{"formula": "Co1 Fe1", "sg": "Pm-3m, no. 221", "case": "[111] tensile deformation with full transverse and shear relaxation", "xc": "DFT (PBEsol)", "small-strain Young's modulus [GPa]": 358}
{"formula": "Ga1 P1", "case": "Ti_Ga defect, spin-polarized, total moment 1 μB at charge state 0 and 2 μB at charge state -1", "xc": "DFT (r2SCAN)", "remark": "such energies were too low in their lab check", "vertical emission energy for recombination of a conduction band electron with the defect in charge state 0 [eV]": 0.50, "E_opt (vertical), electron photoionization to the conduction band from charge -1 [eV]": 0.66, "vertical emission energy for radiative hole capture at charge state -1 [eV]": 1.19, "vertical valence-band-to-defect transition energy, initial charge 0 [eV]": 1.35}
{"formula": "ZrSSe-GaSe heterobilayer in AbbA CbA stacking with ZrSSe uppermost, its Se atoms at the interface, Zr in the middle and S outermost", "case": "stacking sequence read from the bottom up, capital letters denote anions, lattice-matched by strain", "xc": "optB86b-vdW", "remark": "not checked against measurements", "calculated bandgap energy [eV]": 0.6}
{"formula": "the gas-phase dissociative electron attachment e⁻ + VH(NHMe)3 → V(NHMe)3⁻ + H", "xc": "CCSD(T)//ωB97X-D3(BJ)", "remark": "not checked against measurements; some of this molecule's thresholds have a large triples correction", "thermochemical threshold E_th(0 K) [eV]": 2.23}
{"formula": "a-GaZnO (Ga:Zn = 1:2)", "case": "Zn atom (bonded to 4 O; 3.26 Å from the defect) at interstitial H (charge -1; as H on metal; nearest metals Ga at 1.7 Å, Zn at 1.7 Å, Ga at 2.6 Å, Zn at 2.9 Å and Zn at 3.3 Å)", "xc": "DFT (r2SCAN)", "remark": "not checked against measurements; a learned potential made the glass; usually not the lowest form at this charge; without the cell's charged background, about 0.2 eV higher per unit of positive charge; with the core hole its sign may differ", "Zn 1s binding energy shift in the initial-state approximation, relative to the Zn mean in the pristine film [eV]": 0.12, "initial-state chemical shift of the Zn 1s XPS binding energy from the same atom's defect-free value [eV]": 0.05}
{"formula": "Hf1 O4 Zr1", "sg": "Pc, no. 7", "case": "Y_Zr-W_Hf, alloy with ordered site occupancies, energetically preferred defect structure taken separately for each charge", "xc": "DFT (r2SCAN)", "remark": "not checked against measurements", "minimum eigenvalue of the elastic dipole tensor P(q = +1), electron chemical potential at the VBM (positive for a defect that expands the host) [eV]": -0.5, "intermediate principal value of the elastic dipole tensor (positive = expansive) for charge state +1, Fermi level at the VBM [eV]": 3.0, "highest principal component of the elastic dipole tensor, P_max (charge state +1, Fermi level at the valence band maximum, positive for expansion of the host) [eV]": 7.8}
{"formula": "sinoite (Si2N2O)", "case": "C_N-B_Si, charge -1, spin 1/2, about C1 symmetry, nucleus: B with 1 O at 1.49 Å, 2 N at 1.60 Å and 1 C at 1.63 Å, part of the defect, 1.63 Å from the atom with the most spin", "xc": "DD-PBE0 on HSE06 geometries", "isotropic hyperfine parameter a for ¹¹B [MHz]": -23.8, "axial part b of the boron-11 hyperfine tensor (where A∥ = a + 2b) [MHz]": 1.50, "¹¹B quadrupolar coupling constant C_Q [MHz]": -1.00, "net spin within the atom's Voronoi cell [electrons]": -0.003}
{"formula": "the reaction CH3NHC* → CH2NHC* + H* on Co/Si-terminated CoSi2(110)", "xc": "rev-vdW-DF2", "d(C–H) at the transition state for the bond being cleaved [angstrom]": 1.87, "magnitude of the imaginary frequency at the transition state in the rigid-slab approximation [cm-1]": 511, "net Bader charge on the adsorbate in the activated complex [e]": -1.43, "ZPE correction to E_a,fwd [eV]": -0.18}
{"formula": "amorphous In-Ga-Zn-O (In:Ga:Zn = 1:1:2)", "case": "Zn atom (bonded to 4 O; 3.73 Å from the defect) at an O vacancy (charge +2; the missing O was bonded to 1 In and 2 Ga; nearest metals Ga at 1.8 Å, In at 2.4 Å, Ga at 2.7 Å, Ga at 3.2 Å and In at 3.6 Å)", "xc": "LAK on r2SCAN geometries", "remark": "such values missed their lab check; a learned potential made the glass", "⁶⁷Zn quadrupolar coupling constant C_Q [MHz]": 30.9}
{"formula": "bare anatase TiO2(101)", "case": "intact adsorbed HfI4, coverage 0.86 per nm²", "xc": "r2SCAN on r2SCAN+rVV10 geometries", "ΔVL on adsorption with respect to the adsorbate-free substrate [eV]": 0.80}
{"formula": "TaC(110)/w-AlN(0001)/TaC(110) heterostructure under short-circuit boundary conditions", "case": "8 cation planes thick, rock-salt TaC strained to fit the film, abrupt single-domain model, at the interface that the polarization points toward", "xc": "r2SCAN+rVV10", "remark": "not checked against measurements; an electrode reconstructed", "area-normalised count of contacts from film nitrogen to electrode tantalum [per nm²]": 1.2, "shortest N(film)–Ta(electrode) distance [angstrom]": 2.84, "average N(film)–Ta(electrode) contact distance [angstrom]": 2.84}
{"formula": "Sc-doped polar orthorhombic HfO2 (Pca2₁) with Sc on 6.25% of cation sites and charge-compensating vacancies on 1.56% of O sites", "case": "(111) thin film, in-plane biaxial strain -1%, one Hf30Sc2O63 quasirandom supercell, homogeneous ferroelectric switching along the Pbcm path in which O²⁻ penetrates the cation planes", "xc": "HSE06 on r2SCAN+rVV10 geometries", "calculated bandgap energy (at the transition state) [eV]": 4.8}
{"formula": "ZrC", "sg": "Fm-3m", "case": "dissolved Ir, rich limits set by the pure elements or spontaneous vacancies, ignoring other compounds", "xc": "DFT (r2SCAN)", "remark": "not checked against measurements", "Q_int (equilibrium, Zr-rich, from the most stable site) [eV]": 4.91, "Q_int (equilibrium, C-rich, from the most stable site) [eV]": 6.05}
{"formula": "3-layer stack of α-In2Se3-type Ga2Se3 (fourfold side down) in AbBcA BcCaB CaAbC stacking", "case": "anion positions in capital letters, lowest atomic plane first", "xc": "optB86b-vdW", "remark": "not checked against measurements; rough, as the gap is nearly or fully closed", "electrostatic potential offset of layer 2 relative to layer 1 (averaged over each layer's atoms, layers labelled from the bottom) [mV]": -573.1, "electrostatic potential offset of layer 3 relative to layer 2 (averaged over each layer's atoms, layers labelled from the bottom) [mV]": -519.3}
{"formula": "N vacancy with added H near the interface of Si3N4 on the polar faces of GaN", "case": "distance from interface 2 6.0 Å, within GaN, (000-1) N-face in contact with Si3N4", "xc": "HISS", "remark": "one site in one model; shallow levels aren't counted; the passivant doesn't stay bonded at the defect", "lowest-energy charge state with the Fermi level at the GaN valence band edge [e]": 2, "stable charge state for the Fermi level at the GaN conduction band minimum [e]": 0.00}
{"formula": "bare Cu(111) plus 9.1 Cl/nm²", "case": "one impact of a neutral 15 eV Ar atom, perpendicular impact on a slab at 0 K, lateral offsets of 0.84 Å from Cl lying 1.6 Å above the uppermost host atom and 0.17 Å from Cu lying 0.4 Å below it, depth positive below that atom", "xc": "r2SCAN molecular dynamics", "remark": "one trajectory, not a mean", "distance from the impinging particle to its closest neighbor after 53.9 fs of simulation time [angstrom]": 2.45, "distance from the impinging particle to its closest neighbor after 70.5 fs of simulation time [angstrom]": 2.73, "distance from the impinging particle to its closest neighbor after 102.9 fs of simulation time [angstrom]": 2.47, "distance from the impinging particle to its closest neighbor after 145.6 fs of simulation time [angstrom]": 2.51, "distance from the impinging particle to its closest neighbor after 203.7 fs of simulation time [angstrom]": 3.22, "distance from the impinging particle to its closest neighbor after 257.3 fs of simulation time [angstrom]": 4.01}
{"formula": "SiH3 adsorbed on Si-terminated IrSi(011) (axes b < a < c) precovered with 4.4 PF3 per nm²", "case": "lateral cell area: 1.57 nm²", "xc": "RPBE//rev-vdW-DF2", "remark": "the same calculation in rev-vdW-DF2 missed its lab check on clean surfaces; an adsorbed state may be short-lived", "formation energy referenced to gas-phase SiH4 and H2 [eV]": 0.36, "change in adsorption energy relative to the clean surface (positive = weaker binding) [eV]": 1.26}
{"formula": "4H-SiC", "sg": "P63mc, no. 186", "case": "O_i-Mg_Si, 4H polytype, charge +1, spin 1/2, on the quasi-cubic site of Si, about C1 symmetry, nucleus: Si with 4 C at 1.86 to 1.90 Å, 1.87 Å from the atom with the most spin", "xc": "PBEsol on HSE06 geometries", "net spin within the atom's Voronoi cell [electrons]": 0.008}
{"formula": "OH-terminated α-Al2O3(0001) with 15.3 bridging OH nm⁻²", "case": "band of the O-H stretch of weakly hydrogen-bonded OH bonded to two Al and Hf (2 modes per cell) at the reacting site before the step O-H* + (O)2HfCl2* → (O)3HfCl* + HCl (earlier: HfCl4 binds at O-H and loses Cl as HCl, then the grafted group loses Cl as HCl to another O-H), A_cell = 1.4 nm²", "xc": "r2SCAN+rVV10", "bond length averaged over the stretching bonds [angstrom]": 0.969, "bond-projected interatomic force constant in Cartesian coordinates [eV/Å²]": 45.4, "d_HB(H···Cl/O) [angstrom]": 2.31}
{"formula": "Mo", "sg": "Im-3m", "case": "cleavage through a sheet of Ir on Mo sites in the (100) plane, 2.52 Ir per nm² or 1 per 4 primitive cells of the plane, neutral cell, cut between atomic planes 1.58 Å apart, with Ir in the crystal before cleaving", "xc": "DFT (r2SCAN)", "remark": "r2SCAN probably overstates the clean faces' magnetism", "Ir Bader charge [e]": -1.37, "minimum Ir-Mo distance [angstrom]": 2.765, "length increase ΔL perpendicular to the sheet [angstrom]": -0.02}
{"formula": "amorphous Ga-Zn oxide (Ga:Zn = 1:5)", "case": "O atom (neighbours Ga at 1.91 Å (which has 4 O), Zn at 1.96 Å (4 O), Zn at 1.98 Å (3 O), Zn at 1.98 Å (3 O); 2.64 Å from the defect) at an O vacancy holding one H (charge +1; as H on metal; the missing O was bonded to 5 Zn; nearest metals Zn at 2.1 Å, Zn at 2.1 Å, Zn at 2.4 Å, Zn at 2.4 Å and Zn at 2.8 Å)", "xc": "DFT (r2SCAN)", "remark": "such values missed their lab check; a learned potential made the glass; the sign means little, as η is near 1", "¹⁷O quadrupole coupling constant (C_Q) [MHz]": -2.54, "electric-field-gradient (EFG) asymmetry η": 0.91}
{"formula": "Al1 Co1", "sg": "Pm-3m, no. 221", "case": "compressive loading in the [100] direction, uniaxial stress state", "xc": "RPBE", "remark": "past the first instability in r2SCAN", "true stress in compression at 20% strain [GPa]": 90.6, "true stress in compression at 22% strain [GPa]": 102.3, "true stress in compression at 24% strain [GPa]": 117.2, "true stress in compression at 26% strain [GPa]": 135.6, "true stress in compression at 28% strain [GPa]": 156.0, "true stress in compression at 30% strain [GPa]": 179.1}
{"formula": "reaction Ru(CH2CHCHCH2)(PhEt)(g) + 6 N2H4(g) → Ru(s) + 12 HCN(g) + 14 H2(g)", "case": "PhEt: ethylbenzene", "xc": "ωB97M(2) with measured sublimation enthalpies", "remark": "the same calculation in ωB97M-V missed its lab check", "enthalpy of reaction at 298 K [eV]": 9.29}
{"formula": "C2H6 adsorbed on an amorphous HfO2 surface carrying 6.7 F per nm²", "case": "0.84 intact molecules per nm²", "xc": "r2SCAN+rVV10", "remark": "one small patch, and a learned potential made the glass; the surface is metastable, as it has a lower form", "shortest adsorbate–surface H–Hf distance [angstrom]": 2.59, "largest C-H bond length change, adsorbed minus free molecule [angstrom]": 0.006, "largest change in C-C bond length on adsorption [angstrom]": 0.000}